First-principles data

[r2SCAN] orthorhombic TaTiN [Pnma, orthorhombic]: imaginary dielectric function ε_2 (interband only) at 3 eV = 14, imaginary dielectric function ε_2 (interband only) at 5 eV = 8.9